First-principles data

When the (001) surface of VPS4 (C2/m) (ending in 2 S over S) is calculated with r²SCAN+rVV10, the specific surface energy is 0.1 J m-2.
We ran r2SCAN on the (100) surface of NaAlGe (P4/nmm) (ending in NaAlGe over NaAlGe) and found that its specific surface energy is 0.6 J m-2.
We ran r²SCAN+rVV10 on UP2S7(111) surface (Fddd) (top layer half a layer of S, then half a layer of S and S) and found that its specific surface energy is 0.3 J m-2.
We ran r²SCAN+rVV10 on magnesium telluromolybdate(001) surface (P2_12_12) (top layer 2 O, then Mo) and found that its specific surface energy is 0.3 J m-2.
When the (100) surface of η-Ta2N3 (Pnma) (ending in N over Ta and N) is calculated with r2SCAN, the specific surface energy is 1.8 J m-2.
We ran r2SCAN on SrNi2Al9(10-10) surface (P6/mmm) (top layer half a layer of SrAl, then 2 Al) and found that its specific surface energy is 1.1 J m-2.
When ordered Ta0.25Nb0.75Ru(104) surface (P4/mmm) (top layer 2 Ru, then TaNb3) is calculated with r2SCAN, the specific surface energy is 2.1 J m-2.
When ordered Ba0.8Sr0.2F2(120) surface (I4/m) (top layer Ba4SrF10, then Ba4SrF10) is calculated with r2SCAN, the specific surface energy is 0.5 J m-2.
When ordered Mg0.5Hg0.5O(01-12) surface (R-3m) (top layer O, then MgHg) is calculated with r2SCAN, the specific surface energy is 0.5 J m-2.
We ran r²SCAN+rVV10 on Ba12Ga3O4(100) surface (Im-3) (top layer half a layer of O, then 2 Ba) and found that its specific surface energy is 0.7 J m-2.
We ran r²SCAN+rVV10 on CrTi2S6(20-1) surface (C2/m) (top layer 3 S, then CrTi2) and found that its specific surface energy is 0.2 J m-2.
We ran r2SCAN on YNiSi2(131) surface (Cmcm) (top layer Ni, then Si) and found that its specific surface energy is 1.4 J m-2.
We ran r2SCAN on the (100) surface of Li2AgSn (F-43m) (ending in half a plane of LiAg over LiSn) and found that its specific surface energy is 0.9 J m-2.
We ran r2SCAN on YHg2(0001) surface (P6/mmm) (top layer half a layer of Hg, then Y) and found that its specific surface energy is 1.0 J m-2.
We ran r2SCAN on post-perovskite magnesium metagermanate(021) surface (top layer half a layer of Ge, then O) and found that its specific surface energy is 1.3 J m-2.
We ran r2SCAN on uranium nitride chloride(001) surface (P4/nmm) (top layer Cl, then U) and found that its specific surface energy is 0.2 J m-2.